Simulation summary

r2SCAN predicts that Y5AgSn3 (space group P63/mcm) has an absolute value of the spin moment μS at the Y site (SOC included) of 0.16 μ_B and a net spin magnetisation including spin-orbit coupling of 1.57 μB per formula unit.
r2SCAN predicts that La₃Ir₂PdSn₃ (space group P6̄2m, hexagonal) has an elastic shear modulus of 45.2 GPa, a modulus of elasticity in tension of 118 GPa, a Poisson coefficient of 0.31, a crystallographic density Dx of 10 g/cm³, a K of 103 GPa and a universal anisotropy factor AU of 0.04.
r2SCAN+rVV10 gives CsAgMnTe₃ (space group P2₁/m, monoclinic) a ħω_p of 1.52 eV, a √⟨v_F²⟩ of 2.59 ×10⁵ m/s, a ρλ of 65.0 ×10⁻¹⁶ Ω m², an ωp,min of 0.52 eV, a ħω_p (max) of 2.23 eV and an electrical resistivity times electron mean free path (ρ·λ) for transport along the best axis of 33.4 ×10⁻¹⁶ Ω m².
r2SCAN gives Au3O2(CO3)2 (space group P21/c) an elastic constant C44 of 30.4 GPa, an elastic constant C55 of 24.8 GPa, an elastic constant C66 of 27.5 GPa, an elastic constant C15 of 13.5 GPa, an elastic constant C25 of 10.8 GPa and an elastic constant C35 of 5.9 GPa.
r2SCAN+rVV10 gives C₆H₆CuN₂O₄ (space group C2/c, monoclinic) an elastic shear modulus of 11.3 GPa, a modulus of elasticity in tension of 29.6 GPa, a Poisson coefficient of 0.32, a crystallographic density Dx of 2.11 g/cm³, a K of 23.3 GPa and a universal anisotropy factor AU of 3.2.
r2SCAN gives La₂Pt₂Al (space group C2/c, monoclinic) an absorption cross section per unit volume of a small sphere in water from 400 to 700 nm of 21 μm²/μm³ and an absorption cross section per unit volume of a small sphere in water from 700 to 1350 nm of 4.6 μm²/μm³.
HSE06 predicts that SrCu₂O₃ (space group Cmmm, orthorhombic) has a calculated min. direct gap of 3.53 eV.
r2SCAN gives Y₂ScGa₂ (space group P4/mbm, tetragonal) a dNN(Ga–Ga) of 2.59 Å, a Sc–Ga nearest-neighbor distance of 2.98 Å and an Y–Ga nearest-neighbor distance of 3.01 Å.
r2SCAN shifted to the HSE06 gap predicts that K3TcO5 (space group P3121) has a refractive index n (λ → ∞) of 1.94, an optical dielectric constant of 3.77, a refractive index at a wavelength of 589 nm of 2.04, a long-wavelength birefringence of 0.021, a refractive-index anisotropy at 589 nm of 0.026 and a Vd of 12.
r2SCAN predicts that TaCr₄Ga (space group F4̄3m, cubic) has a total magnetic moment per atom of 0.0 μB per atom.
r2SCAN gives Ba₃Pt₇Au₂ (space group R3̄m, rhombohedral) (remark: metallic, and in good metals electrons carry most of the heat) a bulk/shear modulus ratio of 2.80, a longitudinal acoustic velocity of 3.57 km/s, a shear wave velocity of 1.75 km/s, an average sound velocity of 1.97 km/s, a characteristic Debye temperature Θ of 213 K and a glass limit of κ_lat of 0.52 W/(m·K).
r2SCAN predicts that Sc2Ta (space group C2/m) has a ħω_p of 2.31 eV, a √⟨v_F²⟩ of 2.34 ×10⁵ m/s, a ρλ of 22.4 ×10⁻¹⁶ Ω m², an ωp,min of 1.83 eV, a ħω_p (max) of 2.97 eV and an electrical resistivity times electron mean free path (ρ·λ) for transport along the best axis of 14.6 ×10⁻¹⁶ Ω m².